Simulation summary

When Te on the Sb site (Te_Sb) (site 4 of 4) in monoclinic Al3PSb2 (Pm) (sublattice concentration 1/16) is calculated with DFT-r2SCAN, the length of lattice vector a is 7.285 Å, the unit-cell parameter b is 4.208 Å, the lattice parameter c is 10.23 Å, the avg. dopant–NN distance (4 neighbors) is 2.755 Å and the relative variation of the volume per atom is -0.086 %.